Computed values

GGA-PBEsol gives Y8Pd (P-62m, no. 189) ((0001)-plane biaxial strain: -2.4%, cell clamped out of plane) a density of states within about 0.2 eV of the Fermi level of 1.168 states/eV per atom, an energy relative to the unstrained cell of 12.65 meV/atom and a mean in-plane stress, positive in tension of -2.976 GPa.
PET-MAD-S 1.6 (machine-learned potential) gives K5AgO2Po (P4/mmm) an elastic constant C44 of 6.97 GPa, a Poisson's ratio (Hill average) of 0.304, a longitudinal speed of sound in a polycrystal of 3.361 km/s, a transverse speed of sound in a polycrystal of 1.782 km/s and an elastic Debye temperature of 190.3 K.